DFT results

Calculations on Se on Si's site next to interstitial Cl in diamond cubic Si (Fd-3m) (in its lowest form at each charge) with hybrid DFT (HSE06) (remark: a charge isn't stable at this strain) yield a transition level above the valence band top at +2% biaxial strain in the (001) plane in the most favourable orientation (+1/0) of 0.868 eV and a transition level above the valence band top at +1% strain under uniaxial stress along [110] in the most favourable orientation (+1/0) of 1.057 eV.